Calculated properties

When gaseous La(SiH3)Cl2 (name: dichloro(silyl)lanthanum) is calculated with binary-encounter-Bethe (BEB) theory on G0W0 levels//ωB97X-D3(BJ) (remark: not checked against measurements), the maximum total electron-impact ionization cross section is 18.2 Å² and the E(σ_max) for electron-impact ionization is 60 eV. We ran DD-RSH-CAM on the point defect Pdᵢ in trigonal YOF (remark: a lower state may be missing; this method missed its lab check on levels) and found that its emission linewidth at 300 K for hole capture by the 0 charge state is 0.71 eV. We ran DFT (r2SCAN) on a Zn atom (neighbours O at 1.88, 1.89 and 1.90 Å; nearest metal Zn at 2.80 Å; 2.51 Å from the defect) at an O vacancy (charge +2; the missing O was bonded to 2 Ga and 1 Zn; nearest metals Zn at 2.5 Å, Ga at 2.9 Å, Ga at 2.9 Å, Zn at 2.9 Å and Ga at 3.1 Å) in a-GaZnO (Ga:Zn = 1:1) (remark: not checked against measurements; a learned potential made the glass; includes a lasting rearrangement of the glass; without the cell's charged background, about 0.2 eV higher per unit of positive charge; with the core hole its sign may differ) and found that its ΔEB(Zn 1s, initial state) with respect to the pristine-film Zn average is 1.12 eV and its change in the atom's initial-state Zn 1s binding energy on introducing the defect is 0.94 eV. We ran hybrid DFT (HSE06) on Se on Si's site next to a vacancy of Si in diamond cubic Si [Fd-3m] (in its lowest form at each charge) and found that its relaxation volume for q = +1, EF at the VBM is -11.6 Å³, its relaxation volume ΔV_rel of the +1 charge state, Fermi energy at the conduction band edge is -14.4 Å³, its min. slope of formation energy vs. (001) biaxial tensile strain across orientational variants of the defect, q = +1, EF = VBM is 36 meV/%, its biaxial strain coefficient of the defect formation energy ((001) plane, tensile positive), highest value over all orientations, charge state +1, Fermi energy at the valence-band edge is 195 meV/%, its dE_f/dε for uniaxial stress ∥ [110] (ε > 0 in tension, q = +1, EF = E_VBM, min. over orientations) is -21 meV/% and its formation energy change per unit tensile strain under [110] uniaxial stress, highest value over orientations, q = +1, EF at the valence band maximum is 203 meV/%. We ran RPBE//rev-vdW-DF2 on CH₃CH₂CH₂CH on Rh(100) (remark: the same calculation in rev-vdW-DF2 missed its lab check) and found that its ΔEf [CH₄(g)/H₂(g) reference] is 3.57 eV. When an O atom (neighbours Ga at 1.91 Å (which has 4 O), Zn at 1.97 Å (4 O), Zn at 2.03 Å (4 O), Zn at 2.03 Å (4 O)) in amorphous Ga-Zn oxide (Ga:Zn = 1:5) (defect-free, quenched sample 1, 1 eV broadening, energy scale calibrated to ZnO's measured peak) is calculated with LAK with a full core hole on r2SCAN geometries (remark: not checked against measurements; a learned potential made the glass), the X-ray absorption cross-section σ at O K-edge peak 1 of 3 is 1.36 Mb, the absolute height of the 2nd of 3 peaks in the oxygen K-edge absorption spectrum is 1.21 Mb and the O K-edge XANES peak cross-section (peak 3 of 3) is 0.34 Mb. We ran hybrid DFT (HSE06) on Pt migration by the interstitial mechanism in cubic BAs [F-43m] (path: the lowest for long-range travel, charge 0) (remark: not checked against measurements) and found that its activation barrier for hopping is 1.16 eV, its migration volume ΔVm = ∂Em/∂P is 5.6 Å³, its dE_m/dε for in-plane biaxial strain, (001) plane (ε > 0 in tension, min. over orientations) is -112 meV/%, its dE_m/dε for in-plane biaxial strain, (001) plane (ε > 0 in tension, max. over orientations) is -9 meV/%, its min. dE_m/dε over orientations (uniaxial stress ∥ [110], tensile ε > 0) is -112 meV/% and its maximum strain derivative of the migration barrier over orientations, uniaxial stress along [110] (tensile strain positive) is 103 meV/%. We ran DFT (r2SCAN) on P(In)-Be(In) in InP (charge -1, Cs symmetry, local vibrational mode: the 8th highest of 13 found about its light atoms, mostly of atoms other than the defect's Be and P, in a phonon gap) (remark: further local modes may be missing; the cell may be too small) and found that its higher of the kinetic energy distribution (KED) fractions for the 2 phosphorus atoms 2.24 Å from the defect's beryllium is 0.22, its fractional contribution to the mode's kinetic energy from one P neighbor 2.32 Å from the defect P (top contributor of 2 such neighbors) is 0.18, its fractional contribution to the mode kinetic energy from the lesser contributor of 2 phosphorus atoms 2.32 Å from the defect's phosphorus is 0.17, its fraction of the mode's kinetic energy on one P atom 2.90 Å from the defect P atom is 0.09, its higher of the kinetic energy distribution (KED) fractions for the 2 phosphorus atoms 2.26 Å from the defect's beryllium is 0.05 and its kinetic energy fraction of the mode localized on the smaller contributor of the 2 P neighbors at 2.26 Å from the defect Be is 0.04. We ran r2SCAN+rVV10 on a C atom (in C5H5FeO3; bonded to H, O and 2 C; one of 2 alike) of the adsorbed product of the step O-Fe(C5H5)* + O3 → O-Fe(C5H5O3)* (earlier: FeCp2 binds at O-H and loses Cp as CpH) on α-cristobalite SiO2(101) with 4.9 single silanols per nm² (coverage 0.61 per nm²) (remark: the product may have lower forms) and found that its internuclear distance of the carbon-hydrogen bond is 1.09 Å, its internuclear distance of the carbon-oxygen bond is 1.44 Å, its shortest C–C bond length is 1.51 Å, its maximum bond distance r_max(C–C) is 1.56 Å and its vertical position with respect to the top non-H surface atom prior to adsorption is 1.4 Å. We ran DFT-PBEsol on ZrO₂ in space group Pca2₁ (No. 29) ((101) film at +2% biaxial strain, uniform polarization reversal with oxygen crossing the cation planes, through Pbcm) (remark: the same calculation in r2SCAN+rVV10 missed its lab check; real films switch at far lower fields) and found that its intrinsic coercive field for forward switching, from the steepest slope of the energy path is 16.3 MV/cm and its backward intrinsic coercive field (maximum-slope estimate from the switching path) is 16.2 MV/cm. We ran RPBE//rev-vdW-DF2 on the dissociation of adsorbed CH₃CH(CH₃)NCH into adsorbed CH₃C(CH₃)NCH and H on Ni/Si-terminated NiSi(010) (b < a < c setting) (remark: not checked against measurements) and found that its reaction energy for separately adsorbed reactants and products is 0.53 eV. When a Zn atom (neighbours O at 1.95, 2.00 and 2.32 Å; H at 1.56 Å; nearest metal Zn at 2.77 Å; 1.56 Å from the defect) at an O vacancy holding one H (charge -1; as H on metal; the missing O was bonded to 1 Ga and 2 Zn; nearest metals Zn at 1.5 Å, Ga at 1.6 Å, Zn at 1.9 Å, Ga at 3.2 Å and Zn at 3.2 Å) in a-GaZnO (Ga:Zn = 1:2) is calculated with HSE06 on r2SCAN geometries (remark: such values missed their lab check; a learned potential made the glass; metals trap two of the electrons, and in HSE06 such forms are almost never as stable as charge +1; the sign means little, as η is near 1), the C_Q (e²qQ/h) of ⁶⁷Zn is -36.5 MHz and the asymmetry parameter η of the electric field gradient tensor is 0.99. We ran r2SCAN+rVV10 on the band of the symmetric C-H stretch of CH3 bonded to Al (one mode per cell) at the reacting site after the step AlMe3 → AlMe2* + Me* on Ru(0001) surface with a (2×2) overlayer of O in hcp hollows at 0.25 ML coverage (1.0 nm² cell) (remark: such values missed their lab check in r2SCAN+rVV10; the product may have lower forms) and found that its harmonic wavenumber is 3001 cm^-1, its anharmonic frequency (Morse estimate) is 2873 cm^-1 and its harmonic freq. (deuterated, H → D) is 2155 cm^-1. When the aqueous reaction Si(NH₂)₃-NHSi(OH)₃ + HF + H₃O⁺ (Si–N cleavage, silicon nitride cluster model) (3 further explicit waters, etchant at 1 mol/L, its parts already together, associative path) is calculated with PBE0-D3(BJ)/SMD//B3LYP-D4 (remark: this method missed its lab check; the change with temperature is unreliable; probably overstates the barrier, as another protonated group would leave first; ωB97M-V's Si-N barriers are far below those from measured etch rates), the log10(k_Eyring/s⁻¹) per bond at 80 °C with 1 mol/L pre-associated etchant is 5.0. When the reaction Sr(dmae)2* → Sr vacancy + Sr(dmae)2(g) (dmae = 2-dimethylaminoethoxide) at a top Sr atom (originally bonded to 7 F) on SrF₂(111) (1.29 nm² cell) is calculated with r2SCAN+rVV10 (remark: not checked against measurements; crowded by its periodic images), the energy to desorb the etch product is 6.70 eV. When one impact of a neutral 25 eV Ar atom on monoclinic-phase HfO₂(-111) without adsorbates (incident at 30° from the normal, on a line that passes 0.55 Å from Hf 1.2 Å below the top and 1.68 Å from O 0.6 Å below the top, slab at 0 K, at the moment of the greatest force on the projectile) is calculated with RPBE on r2SCAN geometries (remark: not checked against measurements; one trajectory, not a mean), the potential energy relative to the slab at rest and the projectile at infinity is 19.84 eV. We ran r2SCAN+rVV10 on the reaction W-O + HBr → W-Br + H-O of one molecule with one W-O bond in amorphous WO3 (mean over 2 typical bonds) (remark: this method missed its lab check on reaction energies; a learned potential made the glass; its cells are open ones, with large voids; the search is unsure in glasses with a metal; many such bonds gave no path; at some sites the attacked bond doesn't fully break) and found that its ΔE_rxn (vs. free molecule + empty glass, negative = favourable) is -0.34 eV. We ran hybrid DFT (HSE06) on interstitial C near the interface of amorphous Al2O3 on amorphous InGaZn4O7 (1.8 Å into the amorphous InGaZn4O7 from interface 1, bonded to 3 O at charge +4, bonded to 1 O + 2 Zn at charge 0) (remark: one site in one model; shallow levels aren't counted; its depth differs with its charge) and found that its q(EF = E_VBM), a-InGaZn₄O₇ is 4 e and its thermodynamically stable charge state for EF at the a-InGaZn₄O₇ CBM is 2 e. When Zn/Hf(0001) (single adatom, B step, triangular microfacet) is calculated with transition-state theory on RPBE with PBEsol's prefactor (remark: the same calculation in r2SCAN+rVV10 missed its lab check on barriers; the program warned about an electronic state), the downhill hop rate across the step edge, per path, 25 °C is 3500 s⁻¹, the downhill hop rate across the step edge, per path, 100 °C is 220000 s⁻¹, the downhill hop rate across the step edge, per path, 250 °C is 2.4e+07 s⁻¹ and the downhill hop rate across the step edge, per path, 400 °C is 3.3e+08 s⁻¹. We ran RPBE//rev-vdW-DF2 on the reaction SiBr2Cl* → SiBrCl* + Br* on Si/Ti-terminated C54-TiSi2(131) (axes a < b < c) (remark: not checked against measurements) and found that its reaction energy for separately adsorbed reactants and products is -1.16 eV. When F on N's site at the threading edge (a-type) dislocation in GaN [P63mc] (Burgers vector 1/3⟨11-20⟩, line along [0001], glide plane (1-100), core structure: 8 ring, one defect per 10.4 Å of line) is calculated with DFT (r2SCAN), the nearest-neighbour distance of F in the bulk, charge state +2 is 2.21 Å and the q_Löwdin(F), bulk, defect charge +2 is -0.41 e. We ran hybrid DFT (HSE06) on oxygen-vacancy–sulfur complex near the interface of an amorphous La₂O₃ film on amorphous SiO₂ (1.8 Å into the amorphous La2O3 from interface 1) (remark: one site in one model; the defect moves or rebonds away from this site; its depth differs with its charge) and found that its net magnetic moment (spin only) in charge state +1 is 1 μ_B, its shortest bond length of the S atom, to La, charge state +1 is 3.164 Å, its Q(S) from IAO analysis, charge state +1 is -0.43 e and its largest Hirshfeld-projected spin on any one atom, an S atom, charge state +1 is 0.44 μ_B. When Si₂H₆* → 2 SiH₃* on I-precovered Mo(110) (6.2 I/nm²) (1.12 nm² cell) is calculated with RPBE//rev-vdW-DF2 (remark: not checked against measurements; it may split as it lands; an adsorbed state may be short-lived), the reaction energy for separately adsorbed reactants and products is -0.33 eV. We ran ωB97M-V/SMD//B3LYP-D4 on the first transition state in the aqueous cleavage of the In-O bond of In(OH)2(H2O)-OGa(OH)2(H2O) (a cluster model of an oxide of In, Ga, Zn or Sn, such as IGZO or ITO) by F⁻ (3 further explicit waters, etchant at 1 mol/L, a path on which the metal first binds the new group; at this point: In-F forms) and found that its In-F Wiberg bond order (forming bond) is 0.10. We ran HISS on N on Si's site with added H near the interface of pseudomorphic Si0.75Ge0.25 on Si(001) (7.9 Å into the Si0.75Ge0.25 from interface 1) (remark: one site in one model; the passivant doesn't stay bonded at the defect; not checked against measurements) and found that its energy gain on capture of a free H atom (positive if bound) without change of the charge state 0 is 2.76 eV, its E_bind(H) (relative to the isolated atom, εF at the VBM of Si₀.₇₅Ge₀.₂₅, positive if exothermic) is 2.57 eV, its hydrogen binding energy referenced to the isolated atom (Fermi energy at the center of the Si₀.₇₅Ge₀.₂₅ bandgap, positive if favorable) is 2.76 eV and its E_bind(H) (isolated-atom reference, exothermic positive, EF = E_CBM of Si₀.₇₅Ge₀.₂₅) is 2.43 eV. When the gas-phase dissociation CoCp(CO)(CNMe) → Co(CO)(CNMe) + Cp (CNMe: methyl isocyanide) is calculated with r2SCAN-D4//ωB97X-D3(BJ) (remark: not checked against measurements), the D_0 is 3.53 eV. We ran DFT (r2SCAN) on the point defect Rhᵢ in Ni₃Si [Pm-3m, #221] (remark: not checked against measurements; it pushes an atom of Ni off its site) and found that its dissolution energy of Rh, referenced to bulk Rh is 3.75 eV. When the point defect Hg(Al) in alpha-Al₂O₃ (net spin 0 μB at charge -1 and 1 μB at charge -2) is calculated with hybrid DFT (HSE06), the E(−/2−) - E_VBM is 7.35 eV and the E_CBM - E(−/2−) is 0.76 eV. When monoclinic P21/c HfO₂ co-doped with Sr (3.12%) and W (3.12%) on the cation sublattice (stress-free, one quasi-random Hf30SrWO64 cell) is calculated with r2SCAN+rVV10 (remark: not checked against measurements), the ⟨ε∞⟩ is 4.65. We ran r2SCAN on HSE06 geometries on Hᵢ-Y(Hf) in hafnon (HfSiO₄) (charge +1, spin 1/2, about C1 symmetry) and found that its integrated spin density summed over all H sites is 0.00 electrons, its integrated spin density summed over all Hf sites is -0.02 electrons, its integrated spin density summed over all O sites is 1.04 electrons, its integrated spin density summed over all Si sites is -0.02 electrons and its integrated spin density summed over all Y sites is 0.00 electrons. When Si(C)-Mg(Si) in 4H-SiC [P6₃mc, #186] (on the quasi-cubic site of C and the quasi-cubic site of Si, net spin 2 μB at charge +2 and 1 μB at charge +1, in a metastable form at charge +1) is calculated with hybrid DFT (HSE06) (remark: one charge is never the lowest (negative U); it has rearranged away from the named sites), the generalized coordinate change ΔQ, charge states +2/+1 is 1.04 amu^½ Å and the maximum atomic displacement between charge states +2 and +1 is 0.09 Å. We ran DFT (r2SCAN) on a Ga atom (neighbours O at 1.83, 1.86 and 1.92 Å; H at 1.54 Å; nearest metal In at 3.09 Å; 1.54 Å from the defect) at an O vacancy holding two H (charge 0; as two H on metals; the missing O was bonded to 2 Ga and 1 Zn; nearest metals Ga at 1.7 Å, Zn at 2.6 Å, Ga at 2.6 Å, Ga at 3.1 Å and Ga at 3.1 Å) in amorphous oxide with a metal composition of In:Ga:Zn = 1:2:1 (remark: such values missed their lab check; a learned potential made the glass; includes a lasting rearrangement of the glass) and found that its nuclear quadrupole coupling constant C_Q of ⁷¹Ga is -25.9 MHz and its asymmetry parameter η of the electric field gradient tensor is 0.57.